First-principles data

SrGa2GeSiO8 in P-1
functional: DFT (r2SCAN)
bulk modulus: 77 GPa

ScCo2BeB2 in P6/mmm
functional: DFT (r2SCAN)
bulk modulus: 186 GPa

aluminum nitride in Pm-3n
functional: DFT (r2SCAN)
bulk modulus: 170 GPa
measured: AlN (wurtzite, P63mc): bulk modulus = 210 GPa (300 K)

Nb4BN2 in Cmcm
functional: DFT (r2SCAN)
bulk modulus: 279 GPa

Rb2TiNbSe4 in P3m1
functional: r2SCAN+rVV10
bulk modulus: 58 GPa

LiYZrON2 in R3m
functional: r2SCAN+rVV10
bulk modulus: 135 GPa

Al3O3N in R-3m
functional: DFT (r2SCAN)
bulk modulus: 234 GPa

La2CuFeO5 in P-6m2
functional: r2SCAN+U
bulk modulus: 123 GPa

lithium nickel oxide in P21/c
functional: r2SCAN+U
bulk modulus: 136 GPa

CdAs in Pbca
functional: DFT (r2SCAN)
bulk modulus: 59 GPa

TlRuO3 in R-3
functional: DFT (r2SCAN)
bulk modulus: 33 GPa

LaLuMgIn in F-43m
functional: DFT (r2SCAN)
bulk modulus: 51 GPa

Mg2Be2ON2 in R-3m
functional: r2SCAN+rVV10
bulk modulus: 190 GPa

Mg5Ni3O8 in I4/mmm
functional: DFT (r2SCAN)
bulk modulus: 180 GPa

Ba2OSe in Pmmn
functional: r2SCAN+rVV10
bulk modulus: 47 GPa

FeCoGe2 in P-3m1
functional: DFT (r2SCAN)
bulk modulus: 129 GPa

Mn5Fe2S8 in Cm
functional: DFT (r2SCAN)
bulk modulus: 45 GPa

CsZr3F13 in R-3m
functional: r2SCAN+rVV10
bulk modulus: 45 GPa

Ti2VRu6Ge3 in I4/mmm
functional: DFT (PBEsol)
bulk modulus: 256 GPa

Ni3Fe8TeO18 in Pc
functional: r2SCAN+U
bulk modulus: 199 GPa

MgW2O6 in C2/c
functional: r2SCAN+U
bulk modulus: 198 GPa

copper pyrophosphate in P-1
functional: r2SCAN+rVV10
bulk modulus: 79 GPa

Mn3Ge7 in Im-3m
functional: DFT (r2SCAN)
bulk modulus: 90 GPa

iridium monoboride in I41md
functional: DFT (r2SCAN)
bulk modulus: 338 GPa

Sn4PoSe3 in Pm-3m
functional: r2SCAN+rVV10
bulk modulus: 52 GPa

Zr4TaNbN6 in Pm
functional: DFT (r2SCAN)
bulk modulus: 283 GPa

Be3Zn3P4 in Pm
functional: DFT (r2SCAN)
bulk modulus: 82 GPa

P3O7 in Pnma
functional: r2SCAN+rVV10
bulk modulus: 42 GPa

MgTi5O10 in P21
functional: r2SCAN+U
bulk modulus: 177 GPa

W2Si2O7 in C2/m
functional: r2SCAN+U
bulk modulus: 183 GPa

D019 ZrNi3
functional: DFT (r2SCAN)
bulk modulus: 188 GPa

Sr2Cu8Fe6O15 in C2
functional: r2SCAN+U
bulk modulus: 66 GPa